Computed values

| Compound | Space group | System | Method | Remark | Result | expt. |
|---|---|---|---|---|---|---|
| TaTiSi<sub>4</sub> | #22 | on the lattice of ZrTiSi4 | PBE | - | mean nearest-neighbor separation 2.607 Å; average distance from the Ta site to its 10 nearest neighbors 2.773 Å | - |
| AlGaMgO<sub>4</sub> | #160 | at 6 GPa | r2SCAN | - | V/N 10.0 A^3/atom | - |
| NaSnP | #186 | - | PBEsol | - | Hill shear modulus 20.43 GPa; modulus of elasticity (Hill average) 50.93 GPa; C<sub>11</sub> 83.09 GPa; C<sub>12</sub> 20.53 GPa; C<sub>13</sub> 16.08 GPa | - |
| NaBaHfBiO<sub>6</sub> | #216 | -0.75% uniaxial strain along [110] | PBE | doubtful | electron effective mass 0.35 m₀ | - |
| Bh CoPt | #187 | - | vdW-DF-C09 | - | N(E) within ~0.2 eV of E<sub>F</sub> 0.998 states/eV per atom; average Fermi velocity 3.622 10⁵ m/s; DOS spin polarization near E<sub>F</sub> -64.74 %; maximum spin magnetic moment on a single atom 1.850 μB | CoPt (CuAuI type, P4/mmm): ordered moment = 1.6 μB (for Co, atomically ordered) |
| Dy<sub>2</sub>Cr<sub>15</sub>Si<sub>2</sub> | #166 | - | PBE | - | ΔE<sub>f</sub> 0.12 eV atom⁻¹ | - |
| Hf4Si3Ge | P2/m | - | PBE | - | N(E) within ~0.2 eV of E<sub>F</sub> 0.451 states/eV per atom | - |
| Hf<sub>3</sub>ZrO<sub>8</sub> | #115 | - | PBEsol | - | length of lattice vector a 3.570 Å; cell length c 10.30 Å; ρ<sub>calc</sub> 9.544 g/cc; mean nearest-neighbor separation 2.069 Å | - |
| Ba2TiPbO6 | Amm2 | - | r2SCAN | - | electron effective mass 0.46 m₀ | - |
| CoNi<sub>3</sub>Ge<sub>2</sub>Si<sub>2</sub> | #99 | -1.6% uniaxial strain along [001] | SevenNet-0 (machine-learned potential) | - | strain energy per atom 2.909 meV atom⁻¹; tension-positive uniaxial stress -4.838 GPa | - |
| In<sub>2</sub>GaNAs<sub>2</sub> | #44 | - | PET-OMat-S (machine-learned potential) | - | V/N 22.4 A^3/atom | - |
| YRu2VO7 | C2/c | - | PBE+U | - | length of lattice vector a 9.967 Å; b 9.956 Å; cell length c 7.053 Å; β (conventional cell) 134.6 deg | - |
| Cd2ZnO3 | Imm2 | - | SevenNet-0+D3(BJ) (machine-learned potential) | - | Hill shear modulus 21.82 GPa; modulus of elasticity (Hill average) 61.44 GPa; Voigt-Reuss-Hill Poisson ratio ν<sub>VRH</sub> 0.408; polycrystalline longitudinal elastic wave velocity v<sub>l</sub> 4.741 km/s; aggregate shear-wave velocity V<sub>S</sub> 1.871 km/s; Θ<sub>D</sub> (elastic) 255.9 K | - |
| Sn | P63/mmc | - | r2SCAN+D3(BJ) | - | N(E) within ~0.2 eV of E<sub>F</sub> 0.020 states/eV per atom; energy difference ΔE relative to the diamond-type (A4) structure 6.71 meV atom⁻¹ | - |
| CaIn<sub>2</sub>Si<sub>2</sub> | #99 | +1% biaxial strain in the (001) plane | r2SCAN | - | strain energy per atom 1.735 meV atom⁻¹; mean in-plane stress σ<sub>∥</sub> (positive = tensile) 0.987 GPa | - |
| BaSnO2 | P4mm | -1.5% biaxial strain in the (001) plane | PBE | - | V/N 19.6 A^3/atom | - |